Simulation summary

crystal & system & theory & remark & result \\
\hline
Br_Al defect 4.4 Å beneath the Al/Ir-terminated (110) surface of IrAl & - & r²SCAN+rVV10 on rescaled rev-vdW-DF2 geometries & the same calculation in rev-vdW-DF2 missed its lab check on pure metals & substitution energy (Br taken from gaseous HBr minus ½ H2, Al returned to solid Al) 8.01 eV \\
In_Al in Al3Ti(110) (Al-terminated, top-plane site) & - & RPBE on rescaled rev-vdW-DF2 geometries & the same calculation in rev-vdW-DF2 missed its lab check on pure metals & substitution energy (In taken from gaseous InH3 minus 3/2 H2, Al returned to solid Al) -1.73 eV; segregation energy (from the like site 5.4 Å deep, negative if this site is favored) -0.87 eV \\
single W_Si defect 3.1 Å beneath the Si-terminated (111) surface of C54-TiSi2 & axes a < b < c & r²SCAN+rVV10 on rescaled rev-vdW-DF2 geometries & the same calculation in rev-vdW-DF2 missed its lab check on pure metals; the clean surface is partly reconstructed & substitution energy (W taken from solid W, Si returned to solid Si) 1.43 eV; segregation energy (from the like site 4.4 Å deep, negative if this site is favored) -0.58 eV \\
Zn_Ta in a-Ta36Si14N50 & mean over sites & RPBE on r²SCAN geometries & not checked against measurements; a learned potential made the glass; only 1 site gave a value & substitution energy (against bulk Zn and bulk Ta) 1.47 eV \\